At the a collision-limit estimate on PBE0-D3(BJ) level, the gas-phase reaction Rh(C5Me5)(cod) → Rh(C5Me5) + cod (cod: 1,5-cyclooctadiene) (remark: not checked against measurements) shows a log10 of the upper-bound first-order rate constant (s⁻¹) in the high-pressure limit at 200 °C of -20.0, a log10 of the upper-bound first-order rate constant (s⁻¹) in the high-pressure limit at 300 °C of -12.9 and a log10 of the upper-bound first-order rate constant (s⁻¹) in the high-pressure limit at 400 °C of -7.8.
According to a collision-limit estimate on CCSD(T)//PBE0-D3(BJ), the gas-phase reaction [PbBr2]2 → 2 PbBr2 (remark: not checked against measurements) has a log10 of the upper-bound first-order rate constant (s⁻¹) in the high-pressure limit at 200 °C of 5.3, a log10 of the upper-bound first-order rate constant (s⁻¹) in the high-pressure limit at 300 °C of 7.7 and a log10 of the upper-bound first-order rate constant (s⁻¹) in the high-pressure limit at 400 °C of 9.4.
At the a collision-limit estimate on ωB97M(2)//PBE0-D3(BJ) level, the gas-phase reaction Hf(OMe)3(OtBu) → Hf(OMe)2(OtBu) + OMe (remark: not checked against measurements) shows a log10 of the upper-bound first-order rate constant (s⁻¹) in the high-pressure limit at 200 °C of -33.4, a log10 of the upper-bound first-order rate constant (s⁻¹) in the high-pressure limit at 300 °C of -23.9 and a log10 of the upper-bound first-order rate constant (s⁻¹) in the high-pressure limit at 400 °C of -17.3.
According to a collision-limit estimate on CCSD(T)//PBE0-D3(BJ), the gas-phase reaction TiF3 → TiF2 + F (remark: not checked against measurements) has a log10 of the upper-bound first-order rate constant (s⁻¹) in the high-pressure limit at 200 °C of -51.7, a log10 of the upper-bound first-order rate constant (s⁻¹) in the high-pressure limit at 300 °C of -39.7 and a log10 of the upper-bound first-order rate constant (s⁻¹) in the high-pressure limit at 400 °C of -31.3.
At the a collision-limit estimate on PBE0-D3(BJ) level, the gas-phase reaction GaMeCl2 → GaMeCl + Cl (remark: not checked against measurements) shows a log10 of the upper-bound first-order rate constant (s⁻¹) in the high-pressure limit at 200 °C of -29.6, a log10 of the upper-bound first-order rate constant (s⁻¹) in the high-pressure limit at 300 °C of -21.5 and a log10 of the upper-bound first-order rate constant (s⁻¹) in the high-pressure limit at 400 °C of -15.8.
According to a collision-limit estimate on PBE0-D3(BJ), the gas-phase reaction BCl2(iPr-amd) → BCl2 + iPr-amd (iPr-amd: N,N'-diisopropylacetamidinato) (remark: not checked against measurements) has a log10 of the upper-bound first-order rate constant (s⁻¹) in the high-pressure limit at 200 °C of -36.5, a log10 of the upper-bound first-order rate constant (s⁻¹) in the high-pressure limit at 300 °C of -26.5 and a log10 of the upper-bound first-order rate constant (s⁻¹) in the high-pressure limit at 400 °C of -19.5.
According to a collision-limit estimate on r²SCAN-D4//PBE0-D3(BJ), the gas-phase reaction GaMe2I → GaMe2 + I (remark: not checked against measurements) has a log10 of the upper-bound first-order rate constant (s⁻¹) in the high-pressure limit at 200 °C of -19.4, a log10 of the upper-bound first-order rate constant (s⁻¹) in the high-pressure limit at 300 °C of -13.2 and a log10 of the upper-bound first-order rate constant (s⁻¹) in the high-pressure limit at 400 °C of -8.8.
At the a collision-limit estimate on r²SCAN-D4//PBE0-D3(BJ) level, the gas-phase reaction TaCl4(NHEt) → TaCl4 + NHEt (remark: not checked against measurements) shows a log10 of the upper-bound first-order rate constant (s⁻¹) in the high-pressure limit at 200 °C of -15.9, a log10 of the upper-bound first-order rate constant (s⁻¹) in the high-pressure limit at 300 °C of -9.8 and a log10 of the upper-bound first-order rate constant (s⁻¹) in the high-pressure limit at 400 °C of -5.5.
At the a collision-limit estimate on r²SCAN-D4//PBE0-D3(BJ) level, the gas-phase reaction MoO2Et2 → MoO2Et + Et (remark: not checked against measurements) shows a log10 of the upper-bound first-order rate constant (s⁻¹) in the high-pressure limit at 200 °C of -8.1, a log10 of the upper-bound first-order rate constant (s⁻¹) in the high-pressure limit at 300 °C of -3.3 and a log10 of the upper-bound first-order rate constant (s⁻¹) in the high-pressure limit at 400 °C of 0.1.
According to a collision-limit estimate on CCSD(T)//PBE0-D3(BJ), the gas-phase reaction AlHI2 → AlI2 + H (remark: not checked against measurements) has a log10 of the upper-bound first-order rate constant (s⁻¹) in the high-pressure limit at 200 °C of -20.5, a log10 of the upper-bound first-order rate constant (s⁻¹) in the high-pressure limit at 300 °C of -14.1 and a log10 of the upper-bound first-order rate constant (s⁻¹) in the high-pressure limit at 400 °C of -9.5.
According to a collision-limit estimate on ωB97M(2)//PBE0-D3(BJ), the gas-phase reaction [AlH2Et]2 → 2 AlH2Et (remark: not checked against measurements) has a log10 of the upper-bound first-order rate constant (s⁻¹) in the high-pressure limit at 200 °C of 3.8, a log10 of the upper-bound first-order rate constant (s⁻¹) in the high-pressure limit at 300 °C of 6.6 and a log10 of the upper-bound first-order rate constant (s⁻¹) in the high-pressure limit at 400 °C of 8.6.
At the a collision-limit estimate on r²SCAN-D4//PBE0-D3(BJ) level, the gas-phase reaction InH2(SH) → InH2 + SH (remark: not checked against measurements) shows a log10 of the upper-bound first-order rate constant (s⁻¹) in the high-pressure limit at 200 °C of -18.6, a log10 of the upper-bound first-order rate constant (s⁻¹) in the high-pressure limit at 300 °C of -12.4 and a log10 of the upper-bound first-order rate constant (s⁻¹) in the high-pressure limit at 400 °C of -8.1.
According to a collision-limit estimate on PBE0-D3(BJ), the gas-phase reaction WCl5(NMe2) → WCl5 + NMe2 (remark: not checked against measurements; spin-orbit coupling is treated only roughly) has a log10 of the upper-bound first-order rate constant (s⁻¹) in the high-pressure limit at 200 °C of -2.4, a log10 of the upper-bound first-order rate constant (s⁻¹) in the high-pressure limit at 300 °C of 1.3 and a log10 of the upper-bound first-order rate constant (s⁻¹) in the high-pressure limit at 400 °C of 4.0.
At the a collision-limit estimate on PBE0-D3(BJ) level, the gas-phase reaction InMe2(NSi2H6) → InMe2 + NSi2H6 (NSi2H6: disilylamido) (remark: not checked against measurements) shows a log10 of the upper-bound first-order rate constant (s⁻¹) in the high-pressure limit at 200 °C of -18.3, a log10 of the upper-bound first-order rate constant (s⁻¹) in the high-pressure limit at 300 °C of -11.6 and a log10 of the upper-bound first-order rate constant (s⁻¹) in the high-pressure limit at 400 °C of -6.9.
According to a collision-limit estimate on PBE0-D3(BJ), the gas-phase reaction [RhCl(PF3)2]2 → 2 RhCl(PF3)2 (remark: not checked against measurements) has a log10 of the upper-bound first-order rate constant (s⁻¹) in the high-pressure limit at 200 °C of -3.5, a log10 of the upper-bound first-order rate constant (s⁻¹) in the high-pressure limit at 300 °C of 0.8 and a log10 of the upper-bound first-order rate constant (s⁻¹) in the high-pressure limit at 400 °C of 3.8.
At the a collision-limit estimate on ωB97M(2)//PBE0-D3(BJ) level, the gas-phase reaction [La(OEt)3]2 → 2 La(OEt)3 (remark: not checked against measurements) shows a log10 of the upper-bound first-order rate constant (s⁻¹) in the high-pressure limit at 200 °C of -3.1, a log10 of the upper-bound first-order rate constant (s⁻¹) in the high-pressure limit at 300 °C of 1.3 and a log10 of the upper-bound first-order rate constant (s⁻¹) in the high-pressure limit at 400 °C of 4.5.
At the a collision-limit estimate on CCSD(T)//PBE0-D3(BJ) level, the gas-phase reaction Y(SiH3)Cl2 → YCl2 + SiH3 (remark: not checked against measurements) shows a log10 of the upper-bound first-order rate constant (s⁻¹) in the high-pressure limit at 200 °C of -9.6, a log10 of the upper-bound first-order rate constant (s⁻¹) in the high-pressure limit at 300 °C of -4.9 and a log10 of the upper-bound first-order rate constant (s⁻¹) in the high-pressure limit at 400 °C of -1.7.
At the a collision-limit estimate on ωB97M-V//PBE0-D3(BJ) level, the gas-phase reaction Rh(hfac)3 → Rh(hfac)2 + hfac (hfac: hexafluoroacetylacetonato) (remark: not checked against measurements) shows a log10 of the upper-bound first-order rate constant (s⁻¹) in the high-pressure limit at 200 °C of -9.8, a log10 of the upper-bound first-order rate constant (s⁻¹) in the high-pressure limit at 300 °C of -4.2 and a log10 of the upper-bound first-order rate constant (s⁻¹) in the high-pressure limit at 400 °C of -0.2.
At the a collision-limit estimate on r²SCAN-D4//PBE0-D3(BJ) level, the gas-phase reaction Hf(NMe2)3(OiPr) → Hf(NMe2)2(OiPr) + NMe2 (remark: not checked against measurements) shows a log10 of the upper-bound first-order rate constant (s⁻¹) in the high-pressure limit at 200 °C of -19.9, a log10 of the upper-bound first-order rate constant (s⁻¹) in the high-pressure limit at 300 °C of -12.9 and a log10 of the upper-bound first-order rate constant (s⁻¹) in the high-pressure limit at 400 °C of -8.0.
At the a collision-limit estimate on CCSD(T)//PBE0-D3(BJ) level, the gas-phase reaction Ge(SiH3)4 → Ge(SiH3)3 + SiH3 (remark: not checked against measurements) shows a log10 of the upper-bound first-order rate constant (s⁻¹) in the high-pressure limit at 200 °C of -12.9, a log10 of the upper-bound first-order rate constant (s⁻¹) in the high-pressure limit at 300 °C of -7.3 and a log10 of the upper-bound first-order rate constant (s⁻¹) in the high-pressure limit at 400 °C of -3.4.
At the a collision-limit estimate on PBE0-D3(BJ) level, the gas-phase reaction BCl3(py) → BCl3 + pyridine (py: pyridine) (remark: not checked against measurements) shows a log10 of the upper-bound first-order rate constant (s⁻¹) in the high-pressure limit at 200 °C of 5.8, a log10 of the upper-bound first-order rate constant (s⁻¹) in the high-pressure limit at 300 °C of 8.0 and a log10 of the upper-bound first-order rate constant (s⁻¹) in the high-pressure limit at 400 °C of 9.5.
According to a collision-limit estimate on ωB97M(2)//PBE0-D3(BJ), the gas-phase reaction RhBr → Rh + Br (remark: not checked against measurements; spin-orbit coupling is treated only roughly; a ground state's spin is unsure) has a log10 of the upper-bound first-order rate constant (s⁻¹) in the high-pressure limit at 200 °C of -21.8, a log10 of the upper-bound first-order rate constant (s⁻¹) in the high-pressure limit at 300 °C of -15.5 and a log10 of the upper-bound first-order rate constant (s⁻¹) in the high-pressure limit at 400 °C of -11.0.
At the a collision-limit estimate on r²SCAN-D4//PBE0-D3(BJ) level, the gas-phase reaction TiF4(NH2Me) → TiF4 + MeNH2 (remark: not checked against measurements) shows a log10 of the upper-bound first-order rate constant (s⁻¹) in the high-pressure limit at 200 °C of 7.9, a log10 of the upper-bound first-order rate constant (s⁻¹) in the high-pressure limit at 300 °C of 9.6 and a log10 of the upper-bound first-order rate constant (s⁻¹) in the high-pressure limit at 400 °C of 10.8.
According to a collision-limit estimate on ωB97M-V//PBE0-D3(BJ), the gas-phase reaction Zr(NMe2)3(dmae) → Zr(NMe2)3 + dmae (dmae: 2-dimethylaminoethoxo) (remark: not checked against measurements) has a log10 of the upper-bound first-order rate constant (s⁻¹) in the high-pressure limit at 200 °C of -36.4, a log10 of the upper-bound first-order rate constant (s⁻¹) in the high-pressure limit at 300 °C of -26.4 and a log10 of the upper-bound first-order rate constant (s⁻¹) in the high-pressure limit at 400 °C of -19.3.
At the a collision-limit estimate on ωB97M-V//PBE0-D3(BJ) level, the gas-phase reaction LaCp2(OiPr) → LaCp2 + OiPr (remark: not checked against measurements) shows a log10 of the upper-bound first-order rate constant (s⁻¹) in the high-pressure limit at 200 °C of -35.8, a log10 of the upper-bound first-order rate constant (s⁻¹) in the high-pressure limit at 300 °C of -26.4 and a log10 of the upper-bound first-order rate constant (s⁻¹) in the high-pressure limit at 400 °C of -19.8.
According to a collision-limit estimate on PBE0-D3(BJ), the gas-phase reaction Mo(NEtMe)6 → Mo(NEtMe)5 + NEtMe (remark: not checked against measurements; the functionals disagree widely; at the collision or kT/h limit) has a log10 of the upper-bound first-order rate constant (s⁻¹) in the high-pressure limit at 400 °C of 13.1.
At the a collision-limit estimate on r²SCAN-D4//PBE0-D3(BJ) level, the gas-phase reaction GaCl2(OtBu) → GaCl(OtBu) + Cl (remark: not checked against measurements) shows a log10 of the upper-bound first-order rate constant (s⁻¹) in the high-pressure limit at 200 °C of -27.1, a log10 of the upper-bound first-order rate constant (s⁻¹) in the high-pressure limit at 300 °C of -19.4 and a log10 of the upper-bound first-order rate constant (s⁻¹) in the high-pressure limit at 400 °C of -14.0.
At the a collision-limit estimate on ωB97M-V//PBE0-D3(BJ) level, the gas-phase reaction SiCl2(NMe2)2 → SiCl2(NMe2) + NMe2 (remark: not checked against measurements) shows a log10 of the upper-bound first-order rate constant (s⁻¹) in the high-pressure limit at 200 °C of -25.3, a log10 of the upper-bound first-order rate constant (s⁻¹) in the high-pressure limit at 300 °C of -17.3 and a log10 of the upper-bound first-order rate constant (s⁻¹) in the high-pressure limit at 400 °C of -11.7.
At the a collision-limit estimate on r²SCAN-D4//PBE0-D3(BJ) level, the gas-phase reaction Se(SiMe3)Cl → SeCl + SiMe3 (remark: not checked against measurements) shows a log10 of the upper-bound first-order rate constant (s⁻¹) in the high-pressure limit at 200 °C of -16.3, a log10 of the upper-bound first-order rate constant (s⁻¹) in the high-pressure limit at 300 °C of -10.3 and a log10 of the upper-bound first-order rate constant (s⁻¹) in the high-pressure limit at 400 °C of -6.1.
At the a collision-limit estimate on ωB97M(2)//PBE0-D3(BJ) level, the gas-phase reaction TiCl3(StBu) → TiCl3 + StBu (remark: not checked against measurements) shows a log10 of the upper-bound first-order rate constant (s⁻¹) in the high-pressure limit at 200 °C of -11.4, a log10 of the upper-bound first-order rate constant (s⁻¹) in the high-pressure limit at 300 °C of -6.1 and a log10 of the upper-bound first-order rate constant (s⁻¹) in the high-pressure limit at 400 °C of -2.3.
At the a collision-limit estimate on ωB97M-V//PBE0-D3(BJ) level, the gas-phase reaction InPhCl2 → InCl2 + Ph (remark: not checked against measurements) shows a log10 of the upper-bound first-order rate constant (s⁻¹) in the high-pressure limit at 200 °C of -14.3, a log10 of the upper-bound first-order rate constant (s⁻¹) in the high-pressure limit at 300 °C of -8.4 and a log10 of the upper-bound first-order rate constant (s⁻¹) in the high-pressure limit at 400 °C of -4.2.
According to a collision-limit estimate on ωB97M(2)//PBE0-D3(BJ), the gas-phase reaction [Cd(NH2)2]2 → 2 Cd(NH2)2 (remark: not checked against measurements) has a log10 of the upper-bound first-order rate constant (s⁻¹) in the high-pressure limit at 200 °C of 4.8, a log10 of the upper-bound first-order rate constant (s⁻¹) in the high-pressure limit at 300 °C of 7.2 and a log10 of the upper-bound first-order rate constant (s⁻¹) in the high-pressure limit at 400 °C of 8.9.